Relaxed structures from a DFT study of a regular Si-N bond near the interface of nitrided SiO2 on Si0.75Ge0.25(110) strained to Si

They can include metastable forms and reference structures, such as a clean host or a free molecule. Learned potentials proposed many of the starting structures, and made any amorphous part.

A reaction's end (Ge24H6N8O68Si131), relaxed in r2SCAN:
237
Lattice="10.8886 0 0 0 11.5491 0 -0.7137 -0.4219 31.6983" pbc="T T T"
Si 1.351 7.775 0.518
Si 2.523 5.641 0.683
Si 7.769 1.773 0.866
Si 7.962 5.511 0.933
Si 6.69 7.489 0.9
Si 2.815 9.544 0.881
Si 6.551 11.346 0.925
Si 7.96 9.453 1.015
Si 1.242 11.35 0.986
Si 2.348 1.884 1.081
Si 6.517 3.695 1.147
Si 1.075 3.853 1.106
Ge 10.798 7.605 2.612
Si 9.321 1.778 2.715
Si 3.784 5.719 2.741
Si 9.322 5.694 2.831
Si 3.792 1.74 2.936
Ge 5.311 7.532 2.86
Si 3.963 9.496 2.891
Si 9.347 9.509 2.89
Si 5.232 11.425 2.877
Si 10.72 11.413 2.885
Ge 5.103 3.739 2.998
Si 10.599 3.753 2.954
Si 7.956 1.802 4.678
Si 2.501 5.67 4.721
Si 1.138 7.564 4.72
Si 6.63 3.746 4.83
Si 1.149 3.751 4.805
Si 7.99 5.677 4.785
Ge 2.525 9.49 4.798
Ge 7.976 9.497 4.841
Si 1.099 11.402 4.849
Si 6.595 11.453 4.787
Ge 2.472 1.778 4.886
Si 6.609 7.548 4.851
Ge 9.291 1.78 6.684
Si 3.893 5.65 6.657
Si 9.332 5.687 6.714
Si 10.691 7.591 6.69
Ge 3.918 1.806 6.829
Si 5.291 3.756 6.754
Ge 10.708 3.752 6.769
Si 5.241 7.574 6.753
Si 3.906 9.5 6.761
Si 9.323 9.487 6.805
Si 5.287 11.402 6.757
Si 10.667 11.388 6.763
Ge 2.533 5.653 8.638
Si 1.152 7.599 8.639
Si 7.953 1.79 8.676
Si 1.167 3.703 8.732
Si 6.608 3.709 8.681
Ge 7.966 5.663 8.67
Si 6.578 7.599 8.699
Si 2.55 9.478 8.684
Si 7.971 9.493 8.728
Ge 1.161 11.419 8.709
Si 6.622 11.411 8.699
Si 2.532 1.815 8.767
Si 9.315 1.784 10.609
Ge 5.247 3.726 10.636
Si 3.896 5.681 10.595
Si -0.159 7.62 10.614
Si 5.248 7.583 10.635
Si 3.861 9.463 10.64
Si -0.213 -0.129 10.664
Ge 5.24 -0.14 10.672
Si 3.851 1.798 10.695
Si -0.178 3.676 10.651
Ge 9.377 5.656 10.654
Si 9.333 9.5 10.652
Si 7.959 1.781 12.535
Ge 2.499 5.659 12.523
Si 1.183 -0.137 12.564
Si 2.538 1.773 12.642
Si 1.156 3.68 12.584
Si 6.611 3.681 12.585
Ge 7.955 5.652 12.637
Si 1.137 7.619 12.581
Si 6.565 7.586 12.581
Si 2.537 9.503 12.581
Ge 7.981 9.494 12.636
Si 6.6 -0.112 12.655
Ge -0.152 -0.168 14.537
Ge 9.311 1.784 14.494
Si -0.21 3.731 14.49
Si 5.243 3.655 14.478
Ge 3.934 5.641 14.487
Si -0.192 7.582 14.535
Si 5.255 7.637 14.515
Si 3.895 9.543 14.514
Si 5.297 -0.14 14.635
Si 3.879 1.745 14.598
Si 9.363 5.66 14.57
Si 9.339 9.476 14.616
Si 1.122 3.699 16.395
Si 6.578 3.688 16.374
Si 2.52 5.576 16.381
Ge 1.285 7.594 16.424
Si 6.662 7.681 16.396
Si 2.457 1.781 16.496
Ge 7.933 1.758 16.499
Ge 7.901 5.667 16.476
Si 2.595 9.571 16.463
Si 1.122 -0.153 16.553
Si 8.1 9.509 16.622
Si 6.595 11.324 16.658
Si 3.98 5.643 18.169
Si 5.248 7.571 18.211
Si 5.29 3.704 18.285
Si -0.278 3.778 18.273
Si 9.383 5.732 18.311
Si 3.808 1.732 18.416
Si 9.307 1.833 18.429
Si -0.013 7.497 18.388
Si -0.238 -0.077 18.526
Si 3.808 9.365 18.471
Si 5.116 -0.152 18.566
Si 9.485 9.38 18.609
H 2.944 3.615 18.651
H 2.272 3.715 18.966
O 6.383 4.005 19.52
H 8.438 1.882 19.639
O 0.677 4.077 19.596
O 3.229 5.903 19.621
O 5.999 7.452 19.672
O 2.732 8.909 19.653
O 0.738 0.237 19.813
O 9.049 5.923 19.944
N 0.636 7.092 20.003
O 8.62 9.045 19.983
O 5.671 0.385 20.085
N 3.195 1.379 20.083
Si 1.691 1.051 20.828
Si 1.839 8.079 20.754
Si 4.645 1.275 21.031
Si 10.264 6.343 20.981
Si 6.01 4.043 21.109
Si 0.977 3.935 21.185
Si 3.436 5.701 21.219
O 4.968 2.839 21.305
Si 5.921 7.137 21.253
O 0.915 2.345 21.469
N 5.183 5.549 21.518
Si 8.534 8.477 21.51
O 2.476 4.443 21.593
O 1.101 9.255 21.605
O 7.419 7.332 21.758
O 7.335 3.585 21.94
N -0.257 4.91 21.891
N 2.811 7.168 21.909
O 9.826 7.589 21.937
O 2.021 0.128 22.1
O 5.129 8.302 22.065
O 8.285 9.785 22.402
O 4.686 0.653 22.516
O 8.239 0.93 22.566
Si 1.717 10.239 22.725
Si 7.794 2.448 23.03
Si 3.804 8.135 22.982
O 3.087 9.555 23.256
Si 9.988 4.524 23.445
Si 8.045 11.045 23.362
O 9.155 3.12 23.628
Si 5.506 0.768 23.908
O 8.977 5.681 23.933
O 0.679 10.45 23.911
O 6.46 2.125 23.957
O 6.539 11.062 23.973
O 0.472 4.461 24.318
O 4.231 7.58 24.448
O 9.066 10.87 24.594
O 6.75 6.888 24.746
O 4.397 0.685 25.095
Si -0.321 10.649 25.132
Si 8.153 6.217 25.22
Si 5.324 7.003 25.5
O 0.789 6.844 25.602
Si 0.928 5.21 25.668
O 4.824 5.538 25.912
O 9.046 7.375 25.904
O 0.057 0.438 25.967
O 2.396 4.665 26.078
O -0.17 9.341 26.085
H 7.864 5.123 26.155
Si -0.353 7.757 26.37
Si 4.132 -0.06 26.509
O 4.963 10.126 26.504
O -0.236 4.801 26.721
Si 3.84 4.703 26.848
O 5.533 7.752 26.935
O 2.606 11.078 26.923
O 4.65 3.308 27.053
Si -0.43 0.824 27.46
O 8.973 0.177 27.605
Si 5.62 9.199 27.642
O 4.731 0.826 27.712
O -0.438 2.405 27.709
O 7.147 9.694 27.85
O -0.246 7.465 27.958
Si -0.173 3.951 28.076
Si 4.847 2.306 28.314
O 3.599 5.338 28.324
Si 1.899 10.753 28.361
O 0.614 0.162 28.516
O 1.505 9.207 28.623
Si 8.21 10.671 28.565
O 1.288 4.174 28.707
O 9.629 4.556 29.107
O 4.814 9.247 29.076
O 6.203 2.29 29.197
Si 0.716 7.891 29.179
O 9.352 9.736 29.223
O 3.636 2.704 29.29
Si 2.339 5.229 29.349
O 1.785 6.729 29.472
O 2.967 11.077 29.553
O 7.444 -0.008 29.691
O 8.607 2.392 29.977
Si 7.266 1.528 30.187
Si 4.004 10.032 30.261
Si 9.142 3.833 30.465
H 2.701 0.983 30.731
N -0.095 8.036 30.705
Si 3.435 3.101 30.844
Si 9.68 9.35 30.755
N 2.659 4.652 30.933
O 8.091 4.795 31.226
O 4.98 10.911 31.198
O 3.132 9.081 31.253
N 2.619 1.737 31.407
O -0.502 3.483 31.409
H 5.078 7.103 31.409
O 8.289 8.941 31.442
O 4.887 3.338 31.492
O -0.564 10.67 31.457

A reaction's end (Ge24H6N8O68Si131), relaxed in r2SCAN:
237
Lattice="10.8886 0 0 0 11.5491 0 -0.7137 -0.4219 31.6983" pbc="T T T"
Si 1.361 7.774 0.548
Si 2.536 5.645 0.677
Si 7.764 1.764 0.85
Si 7.982 5.504 0.904
Si 6.708 7.486 0.886
Si 2.828 9.535 0.899
Si 6.554 11.336 0.929
Si 7.968 9.452 1.024
Si 1.263 11.353 0.987
Si 2.363 1.886 1.056
Si 6.531 3.697 1.139
Si 1.089 3.857 1.079
Ge 10.806 7.617 2.615
Si 9.328 1.79 2.693
Si 3.8 5.735 2.728
Si 9.335 5.706 2.805
Ge 5.326 7.547 2.845
Si 3.803 1.761 2.912
Si 10.609 3.764 2.924
Si 3.98 9.513 2.898
Si 9.363 9.525 2.888
Si 5.239 11.445 2.872
Si 10.733 11.43 2.879
Ge 5.117 3.757 2.988
Si 7.97 1.831 4.66
Si 2.514 5.697 4.703
Si 1.151 7.591 4.712
Si 1.159 3.78 4.775
Si 6.646 3.776 4.813
Si 8.003 5.705 4.758
Si 6.624 7.576 4.834
Ge 2.533 9.518 4.792
Ge 7.987 9.527 4.831
Si 1.111 11.432 4.841
Si 6.61 11.484 4.772
Ge 2.481 1.809 4.854
Si 3.907 5.692 6.636
Ge 9.304 1.825 6.666
Si 5.305 3.799 6.732
Ge 10.718 3.797 6.739
Si 9.344 5.731 6.685
Si 5.253 7.617 6.734
Si 10.703 7.634 6.674
Si 3.92 9.545 6.745
Si 5.3 11.446 6.736
Ge 3.933 1.85 6.784
Si 9.335 9.529 6.79
Si 10.677 11.431 6.754
Ge 2.547 5.71 8.614
Ge 7.976 5.722 8.637
Si 1.168 7.657 8.616
Ge 1.172 -0.073 8.697
Si 6.637 -0.082 8.673
Si 7.966 1.847 8.657
Si 2.541 1.873 8.705
Si 1.179 3.762 8.697
Si 6.622 3.767 8.658
Si 6.587 7.657 8.68
Si 2.563 9.537 8.664
Si 7.982 9.548 8.709
Ge 5.252 -0.068 10.638
Si 3.864 1.867 10.614
Si 9.331 1.854 10.588
Si -0.168 3.751 10.611
Ge 5.255 3.798 10.607
Ge 9.392 5.732 10.613
Si 3.904 5.754 10.573
Si -0.142 7.693 10.586
Si 5.256 7.657 10.616
Si 3.872 9.537 10.616
Si 9.348 9.568 10.629
Si -0.2 -0.062 10.658
Si 2.54 1.857 12.53
Si 7.974 1.863 12.512
Si 1.163 3.766 12.539
Si 6.632 3.77 12.546
Ge 2.506 5.747 12.501
Si 1.187 -0.058 12.569
Si 6.619 -0.03 12.615
Ge 7.964 5.745 12.587
Si 1.148 7.715 12.556
Si 6.576 7.676 12.559
Si 2.555 9.591 12.56
Ge 7.998 9.581 12.611
Si 3.909 1.838 14.425
Si -0.222 3.832 14.433
Si 5.273 3.754 14.438
Ge 9.313 1.874 14.483
Ge 3.957 5.734 14.456
Si 9.379 5.775 14.504
Si -0.195 7.701 14.5
Si 5.28 7.726 14.506
Si 3.919 9.637 14.489
Ge -0.14 -0.072 14.572
Si 5.314 -0.04 14.587
Si 9.32 9.59 14.616
Si 2.483 1.891 16.257
Si 1.147 3.791 16.299
Si 6.64 3.827 16.322
Si 2.513 5.677 16.327
Ge 7.975 5.777 16.436
Ge 1.293 7.704 16.373
Si 6.668 7.765 16.411
Si 2.598 9.678 16.423
Ge 7.952 1.868 16.507
Si 1.149 -0.029 16.604
Si 8.055 9.636 16.624
Si 6.541 -0.077 16.663
Si 3.83 2.073 18.102
Si 3.929 5.751 18.137
Si 5.311 3.886 18.179
Si 5.212 7.674 18.208
Si -0.118 3.822 18.255
Si 9.493 5.772 18.251
Si 0.007 7.602 18.339
Si 9.361 1.948 18.428
Si 3.788 9.499 18.438
Si -0.235 0.01 18.631
Si 4.977 0.068 18.554
Si 9.466 9.461 18.59
H 2.827 2.39 19.139
O 0.927 4.004 19.528
O 6.282 3.975 19.532
H 8.502 2.068 19.641
O 3.185 5.877 19.603
O 2.708 9.066 19.648
O 5.937 7.452 19.665
O 9.093 5.991 19.861
O 8.591 9.078 19.946
N 0.663 7.189 19.953
O 0.562 0.261 20.055
O 5.563 0.438 20.084
H 3.06 11.269 20.436
Si 1.847 8.173 20.736
N 3.036 0.642 20.866
Si 10.29 6.418 20.912
Si 5.831 3.949 21.099
Si 1.042 3.978 21.142
Si 4.607 1.166 21.213
O 4.683 2.795 21.195
Si 3.42 5.756 21.205
Si 5.924 7.092 21.237
Si 1.408 0.918 21.275
N 5.141 5.526 21.511
Si 8.49 8.474 21.46
O 0.955 2.431 21.607
O 1.084 9.284 21.649
O 2.48 4.527 21.664
O 7.445 7.253 21.676
N -0.234 4.963 21.775
N 2.849 7.263 21.855
O 9.823 7.644 21.881
O 7.107 3.426 21.961
O 5.211 8.291 22.078
O 8.118 9.75 22.36
O 8.211 0.901 22.573
O 1.187 0.106 22.663
O 5.075 0.703 22.667
Si 3.846 8.225 22.936
Si 1.597 10.118 22.935
Si 7.798 2.422 23.052
O 3.167 9.695 23.09
Si 9.999 4.577 23.326
Si 8.103 11.005 23.36
O 9.183 3.163 23.459
O 8.963 5.713 23.829
Si 5.715 0.779 24.132
O 6.656 2.136 24.213
O 0.463 4.53 24.228
O 6.733 11.063 24.242
O 0.891 9.773 24.327
O 4.209 7.686 24.431
O 9.321 10.769 24.365
O 6.698 6.839 24.694
Si 8.062 6.065 25.136
O 4.491 0.691 25.195
Si -0.282 10.395 25.236
Si 5.28 7.013 25.459
Si 0.877 5.174 25.643
O 0.685 6.804 25.69
O 4.722 5.56 25.84
H 7.707 4.839 25.861
O 0.113 0.223 26.003
O 2.344 4.619 26.051
O 8.916 7.069 26.064
O -0.535 9.2 26.296
Si -0.519 7.593 26.5
Si 4.161 -0.073 26.588
O -0.283 4.657 26.647
O 4.995 10.12 26.573
Si 3.794 4.695 26.81
O 5.526 7.721 26.91
O 4.65 3.321 27.034
O 2.632 11.046 26.962
Si -0.406 0.717 27.458
O 8.972 0.123 27.585
O -0.387 2.303 27.672
Si 5.639 9.14 27.668
O 4.728 0.831 27.788
O 7.174 9.604 27.878
Si -0.185 3.862 28.032
O -0.325 7.315 28.08
Si 4.868 2.339 28.313
O 3.552 5.339 28.282
Si 1.898 10.682 28.38
O 0.617 0.091 28.556
O 1.466 9.135 28.579
Si 8.214 10.628 28.563
O 1.255 4.165 28.684
O 9.588 4.458 29.037
O 4.834 9.174 29.104
O 6.238 2.329 29.181
Si 0.691 7.842 29.213
O 9.369 9.729 29.245
O 3.656 2.745 29.281
Si 2.316 5.205 29.335
O 1.782 6.706 29.512
O 7.414 -0.025 29.648
O 2.96 10.987 29.576
O 8.646 2.319 30.014
Si 7.266 1.507 30.169
Si 4.021 9.967 30.281
Si 9.151 3.793 30.439
H 2.732 0.967 30.713
N -0.086 8.039 30.747
Si 3.445 3.105 30.84
Si 9.691 9.352 30.777
N 2.651 4.64 30.921
O 8.096 4.76 31.193
O 4.986 10.875 31.201
O 3.153 9.023 31.281
N 2.642 1.725 31.383
O -0.464 3.518 31.368
H 5.1 7.11 31.392
O 8.291 8.951 31.448
O 4.893 3.351 31.491
O -0.557 10.676 31.472

A reaction's end (Ge24H6N8O68Si131), relaxed in HSE06:
237
Lattice="10.8886 0 0 0 11.5491 0 -0.7137 -0.4219 31.6983" pbc="T T T"
Si 1.354 7.778 0.527
Si 2.518 5.644 0.692
Si 7.757 1.768 0.875
Si 7.962 5.508 0.939
Si 6.699 7.489 0.915
Si 2.817 9.544 0.894
Si 6.551 11.334 0.94
Si 7.969 9.449 1.038
Si 1.248 11.351 1.006
Si 2.348 1.888 1.084
Si 1.071 3.855 1.114
Si 6.514 3.694 1.16
Ge 10.801 7.603 2.62
Si 9.316 1.777 2.718
Si 3.78 5.72 2.747
Si 9.322 5.692 2.836
Si 3.793 1.74 2.937
Ge 5.313 7.53 2.869
Si 3.966 9.495 2.902
Si 9.354 9.509 2.907
Si 5.23 11.424 2.886
Si 10.719 11.416 2.896
Ge 5.101 3.742 3.014
Si 10.595 3.751 2.961
Si 7.954 1.801 4.68
Si 2.501 5.67 4.725
Si 1.138 7.561 4.728
Si 6.634 3.747 4.838
Si 1.15 3.752 4.807
Si 7.992 5.676 4.789
Ge 2.523 9.489 4.805
Si 6.594 11.453 4.792
Ge 2.473 1.777 4.887
Si 6.61 7.545 4.86
Ge 7.975 9.496 4.85
Si 1.097 11.402 4.856
Ge 9.29 1.778 6.684
Si 3.895 5.648 6.656
Si 9.333 5.689 6.715
Si 10.69 7.591 6.693
Ge 3.921 1.806 6.83
Si 5.294 3.757 6.757
Ge 10.707 3.751 6.771
Si 5.24 7.572 6.758
Si 3.909 9.499 6.764
Si 9.323 9.485 6.811
Si 5.289 11.4 6.761
Si 10.665 11.386 6.768
Ge 2.533 5.653 8.634
Si 1.151 7.6 8.637
Si 7.952 1.788 8.674
Si 1.167 3.701 8.734
Si 6.609 3.707 8.683
Ge 7.966 5.664 8.669
Si 6.577 7.6 8.7
Si 2.552 9.476 8.684
Si 7.971 9.492 8.73
Ge 1.163 11.418 8.71
Si 6.623 11.41 8.699
Si 2.532 1.816 8.766
Si 9.315 1.783 10.603
Si -0.178 3.672 10.649
Ge 5.244 3.726 10.635
Si 3.895 5.683 10.59
Si -0.158 7.623 10.61
Si 5.247 7.583 10.633
Si 3.859 9.459 10.637
Si 9.334 9.499 10.649
Si -0.214 -0.13 10.662
Ge 5.237 -0.142 10.669
Si 3.848 1.797 10.693
Ge 9.38 5.656 10.652
Si 7.958 1.78 12.524
Ge 2.495 5.661 12.515
Si 1.183 -0.139 12.558
Si 6.599 -0.111 12.65
Si 2.536 1.772 12.637
Si 1.156 3.677 12.579
Si 6.611 3.679 12.581
Ge 7.954 5.651 12.633
Si 1.134 7.622 12.576
Si 6.564 7.586 12.575
Si 2.535 9.502 12.575
Ge 7.979 9.495 12.63
Ge -0.153 -0.17 14.529
Ge 9.308 1.783 14.482
Si -0.211 3.73 14.482
Si 5.243 3.653 14.471
Ge 3.938 5.641 14.473
Si -0.197 7.583 14.527
Si 5.258 7.639 14.509
Si 3.897 9.544 14.502
Si 5.297 -0.141 14.627
Si 3.88 1.743 14.587
Si 9.363 5.659 14.564
Si 9.334 9.475 14.61
Si 1.126 3.698 16.381
Si 6.573 3.686 16.369
Si 2.521 5.576 16.362
Ge 1.286 7.596 16.41
Si 6.663 7.679 16.389
Si 2.594 9.575 16.447
Si 1.124 -0.151 16.542
Si 2.458 1.779 16.478
Ge 7.926 1.755 16.484
Ge 7.902 5.663 16.47
Si 8.095 9.51 16.614
Si 6.587 11.322 16.651
Si 3.974 5.635 18.156
Si 5.238 7.567 18.194
Si 5.279 3.697 18.276
Si -0.264 3.774 18.266
Si 9.399 5.729 18.299
Si 3.8 1.736 18.407
Si 9.31 1.835 18.405
H 2.828 3.635 18.424
Si -0.009 7.5 18.378
Si -0.236 -0.07 18.51
Si 3.801 9.363 18.451
Si 5.099 -0.15 18.555
Si 9.488 9.384 18.591
H 2.294 3.755 18.936
O 6.372 3.999 19.506
H 8.449 1.88 19.618
O 0.678 4.053 19.599
O 3.225 5.885 19.607
O 2.728 8.904 19.631
O 5.978 7.457 19.656
O 0.723 0.261 19.802
O 9.063 5.918 19.927
N 0.639 7.093 19.989
O 8.624 9.055 19.96
O 5.645 0.381 20.073
N 3.182 1.397 20.068
Si 1.845 8.077 20.738
Si 1.683 1.059 20.819
Si 4.63 1.28 21.019
Si 10.267 6.346 20.967
Si 6.002 4.04 21.093
Si 0.977 3.936 21.186
Si 3.437 5.699 21.204
Si 5.916 7.138 21.233
O 4.957 2.842 21.287
O 0.924 2.349 21.483
N 5.183 5.549 21.498
Si 8.531 8.484 21.483
O 2.474 4.451 21.59
O 1.11 9.249 21.593
O 7.416 7.341 21.725
O 7.321 3.577 21.925
N -0.253 4.919 21.888
N 2.821 7.17 21.888
O 9.819 7.594 21.911
O 2.024 0.119 22.073
O 5.133 8.298 22.055
O 8.281 9.792 22.372
O 4.684 0.668 22.507
O 8.241 0.936 22.551
Si 1.722 10.235 22.708
Si 7.791 2.449 23.016
Si 3.808 8.133 22.967
O 3.088 9.551 23.237
Si 8.048 11.048 23.336
Si 9.982 4.53 23.437
O 9.146 3.129 23.608
Si 5.51 0.769 23.894
O 6.464 2.122 23.948
O 8.97 5.681 23.931
O 0.69 10.454 23.896
O 6.544 11.067 23.947
O 0.458 4.46 24.32
O 4.237 7.59 24.434
O 9.074 10.865 24.56
O 6.745 6.878 24.762
O 4.41 0.677 25.089
Si -0.321 10.635 25.11
Si 8.146 6.201 25.225
Si 5.315 7.013 25.499
O 0.78 6.821 25.623
Si 0.917 5.189 25.676
O 4.791 5.562 25.915
O 9.041 7.348 25.92
O 0.053 0.414 25.961
O -0.178 9.318 26.045
O 2.385 4.645 26.081
H 7.86 5.095 26.146
Si -0.36 7.744 26.372
Si 4.146 -0.05 26.512
O 5.01 10.16 26.535
O -0.239 4.768 26.728
Si 3.824 4.717 26.855
O 5.52 7.769 26.929
O 2.629 11.053 26.924
O 4.664 3.344 27.072
Si -0.422 0.799 27.456
O 8.985 0.149 27.609
O 4.704 0.865 27.704
O -0.436 2.377 27.718
Si 5.63 9.2 27.66
O 7.16 9.668 27.889
O -0.256 7.486 27.964
Si -0.177 3.923 28.084
Si 4.846 2.331 28.323
O 3.567 5.353 28.325
Si 1.918 10.736 28.359
O 0.633 0.143 28.501
O 1.517 9.195 28.63
Si 8.216 10.663 28.583
O 1.277 4.157 28.723
O 9.622 4.533 29.108
O 4.815 9.236 29.087
O 6.197 2.289 29.207
Si 0.707 7.893 29.187
O 3.64 2.732 29.301
O 9.356 9.743 29.256
Si 2.319 5.221 29.358
O 1.751 6.712 29.485
O 2.977 11.064 29.555
O 7.446 0.002 29.688
O 8.595 2.395 30.007
Si 7.257 1.529 30.196
Si 4.007 10.02 30.271
Si 9.136 3.836 30.477
H 2.693 0.991 30.728
N -0.09 8.041 30.721
Si 9.686 9.352 30.782
Si 3.429 3.11 30.856
N 2.651 4.657 30.944
O 8.09 4.805 31.232
O 4.988 10.886 31.212
O 3.128 9.083 31.267
N 2.61 1.742 31.405
O -0.513 3.494 31.425
H 5.094 7.111 31.42
O 4.874 3.34 31.516
O 8.299 8.941 31.471
O -0.557 10.668 31.484

A reaction's end (Ge24H6N8O68Si131), relaxed in HSE06:
237
Lattice="10.8886 0 0 0 11.5491 0 -0.7137 -0.4219 31.6983" pbc="T T T"
Si 1.363 7.771 0.561
Si 2.529 5.641 0.689
Si 7.752 1.756 0.86
Si 7.983 5.499 0.912
Si 6.717 7.482 0.903
Si 2.83 9.529 0.915
Si 6.553 11.321 0.945
Si 7.976 9.445 1.048
Si 1.27 11.348 1.011
Si 2.366 1.884 1.062
Si 1.085 3.851 1.091
Si 6.53 3.693 1.154
Ge 10.809 7.61 2.627
Si 9.323 1.783 2.698
Si 3.795 5.731 2.736
Si 9.336 5.699 2.813
Si 3.806 1.757 2.915
Si 10.605 3.757 2.935
Ge 5.328 7.539 2.857
Si 3.984 9.506 2.911
Si 9.37 9.52 2.907
Si 5.237 11.439 2.884
Si 10.732 11.429 2.893
Ge 5.117 3.756 3.006
Si 7.969 1.826 4.664
Si 2.514 5.692 4.71
Si 1.152 7.583 4.723
Si 1.16 3.776 4.781
Si 6.651 3.772 4.824
Si 8.006 5.7 4.765
Si 6.625 7.568 4.845
Ge 2.532 9.513 4.801
Ge 7.986 9.522 4.842
Si 6.609 11.48 4.78
Ge 2.482 1.804 4.857
Si 1.109 11.428 4.851
Si 3.91 5.685 6.638
Ge 9.303 1.818 6.667
Si 5.309 3.795 6.738
Ge 10.718 3.792 6.744
Si 9.345 5.728 6.688
Si 5.252 7.611 6.741
Si 10.703 7.629 6.679
Si 5.302 11.44 6.741
Ge 3.936 1.846 6.787
Si 3.923 9.539 6.75
Si 9.336 9.523 6.798
Si 10.675 11.424 6.761
Ge 2.547 5.706 8.613
Ge 7.976 5.718 8.638
Si 1.168 7.653 8.616
Ge 1.175 -0.079 8.7
Si 6.639 -0.087 8.675
Si 7.966 1.841 8.658
Si 2.541 1.868 8.706
Si 1.18 3.756 8.701
Si 6.624 3.76 8.662
Si 6.587 7.653 8.683
Si 2.565 9.53 8.665
Si 7.982 9.543 8.713
Ge 5.25 -0.075 10.637
Si 9.332 1.847 10.585
Si 3.862 1.861 10.612
Si -0.168 3.742 10.612
Ge 5.254 3.793 10.607
Ge 9.396 5.727 10.612
Si 3.905 5.751 10.571
Si -0.139 7.691 10.584
Si 5.256 7.651 10.616
Si 3.871 9.529 10.615
Si 9.349 9.563 10.628
Si -0.2 -0.068 10.658
Si 2.539 1.85 12.525
Si 7.974 1.857 12.504
Si 1.164 3.757 12.537
Si 6.633 3.762 12.544
Ge 2.503 5.743 12.497
Si 1.189 -0.064 12.564
Si 6.619 -0.035 12.613
Ge 7.965 5.739 12.584
Si 1.147 7.713 12.553
Si 6.575 7.671 12.556
Si 2.555 9.585 12.555
Ge 7.997 9.576 12.608
Si 3.911 1.83 14.415
Si 5.273 3.746 14.432
Si -0.219 3.826 14.429
Ge 3.96 5.728 14.448
Ge 9.314 1.868 14.472
Si 9.384 5.769 14.497
Si -0.195 7.697 14.493
Si 5.28 7.723 14.501
Si 3.92 9.633 14.48
Ge -0.138 -0.079 14.566
Si 5.314 -0.047 14.581
Si 9.319 9.583 14.611
Si 2.489 1.883 16.244
Si 1.153 3.782 16.292
Si 6.643 3.821 16.311
Si 2.514 5.668 16.316
Ge 7.978 5.772 16.426
Ge 1.296 7.698 16.363
Si 6.67 7.761 16.401
Si 2.596 9.676 16.409
Ge 7.949 1.858 16.492
Si 1.153 -0.031 16.595
Si 8.053 9.631 16.615
Si 6.536 -0.086 16.656
Si 3.835 2.065 18.087
Si 3.93 5.742 18.123
Si -0.117 3.813 18.244
Si 5.313 3.878 18.165
Si 9.502 5.765 18.239
Si 5.206 7.669 18.192
Si 0.009 7.597 18.331
Si 9.361 1.94 18.405
Si 3.783 9.492 18.42
Si 4.973 0.059 18.545
Si -0.233 0.008 18.614
Si 9.47 9.459 18.573
H 2.83 2.391 19.116
O 0.909 3.987 19.528
O 6.281 3.969 19.516
H 8.504 2.056 19.618
O 3.187 5.868 19.586
O 2.709 9.054 19.627
O 5.916 7.459 19.653
O 9.106 5.976 19.847
N 0.665 7.182 19.941
O 8.596 9.083 19.927
O 0.554 0.27 20.039
O 5.552 0.426 20.076
H 3.052 -0.259 20.379
Si 1.853 8.164 20.719
N 3.028 0.65 20.831
Si 10.293 6.412 20.9
Si 5.828 3.943 21.079
Si 1.037 3.973 21.14
Si 4.596 1.167 21.195
O 4.681 2.793 21.166
Si 3.42 5.749 21.186
Si 5.918 7.091 21.219
Si 1.405 0.917 21.258
Si 8.491 8.476 21.436
N 5.141 5.521 21.489
O 0.956 2.427 21.605
O 2.477 4.526 21.648
O 7.44 7.262 21.646
O 1.092 9.273 21.631
N -0.232 4.965 21.777
N 2.855 7.255 21.836
O 7.094 3.413 21.948
O 9.817 7.64 21.858
O 5.208 8.279 22.073
O 8.133 9.753 22.338
O 1.199 0.096 22.64
O 8.211 0.9 22.562
O 5.041 0.72 22.66
Si 3.844 8.212 22.927
Si 1.595 10.107 22.916
Si 7.79 2.417 23.04
O 3.158 9.675 23.086
Si 9.991 4.577 23.323
Si 8.098 11.002 23.341
O 9.169 3.167 23.443
O 8.955 5.708 23.832
Si 5.705 0.774 24.113
O 6.652 2.124 24.198
O 0.446 4.522 24.235
O 6.717 11.054 24.198
O 0.868 9.771 24.297
O 4.211 7.682 24.421
O 9.3 10.768 24.366
O 6.693 6.827 24.714
Si 8.056 6.049 25.143
O 4.497 0.676 25.192
Si -0.297 10.381 25.22
Si 5.272 7.019 25.463
Si 0.867 5.151 25.653
O 0.676 6.778 25.712
H 7.701 4.816 25.856
O 4.698 5.577 25.853
O 0.107 0.199 25.998
O 2.337 4.604 26.054
O 8.912 7.039 26.079
O -0.543 9.176 26.267
Si -0.528 7.577 26.506
Si 4.169 -0.071 26.593
O 5.048 10.153 26.611
O -0.281 4.621 26.66
Si 3.78 4.706 26.82
O 5.512 7.737 26.907
O 2.652 11.003 26.96
O 4.656 3.35 27.053
Si -0.399 0.689 27.457
O 8.983 0.093 27.594
O -0.387 2.273 27.685
Si 5.65 9.137 27.691
O 4.685 0.865 27.785
O 7.188 9.573 27.924
Si -0.185 3.83 28.044
O -0.341 7.33 28.09
Si 4.859 2.358 28.323
O 3.523 5.348 28.287
Si 1.915 10.655 28.378
O 0.637 0.067 28.541
O 1.474 9.114 28.591
Si 8.221 10.616 28.585
O 1.251 4.136 28.699
O 9.591 4.434 29.046
O 4.836 9.158 29.119
O 6.227 2.32 29.19
Si 0.679 7.835 29.225
O 3.657 2.773 29.296
Si 2.299 5.189 29.347
O 9.376 9.734 29.28
O 1.744 6.679 29.528
O 7.416 -0.02 29.648
O 2.969 10.967 29.578
O 8.628 2.324 30.04
Si 7.255 1.504 30.179
Si 4.023 9.951 30.294
Si 9.145 3.792 30.453
H 2.723 0.969 30.712
N -0.083 8.037 30.766
Si 9.698 9.35 30.807
Si 3.439 3.108 30.857
N 2.642 4.638 30.936
O 8.098 4.769 31.202
O 4.992 10.847 31.217
O 3.149 9.02 31.297
N 2.634 1.723 31.384
O -0.478 3.514 31.39
H 5.116 7.116 31.406
O 4.88 3.346 31.517
O 8.301 8.948 31.478
O -0.548 10.668 31.501
